Simulation summary

B3LYP-D4/C-PCM predicts that TS1 (Ge(OH)3-OGe(OH)3 + HF, Ge–O cleavage, GeO2 cluster model, aq.) (4 further explicit waters, etchant at 1 mol/L, associative path; at this point: Ge-F forms) has a Ge-O bond distance (bond to the leaving group) of 1.767 angstrom, an imaginary frequency magnitude of 117 cm^-1, a bond-forming Ge–F distance of 2.478 angstrom and an attack angle relative to the bond to the leaving group of 81 degrees.
B3LYP-D4/C-PCM predicts that the first intermediate in the aqueous cleavage of the Ge-O bond of Ge(GeH3)2(OH)-OGeH3 (a cluster model of germanium's native oxide) by H3PO4 (3 further explicit waters, etchant at 1 mol/L, associative path; at this point: adduct) has a Ge-O bond distance (bond to the leaving group) of 1.830 angstrom.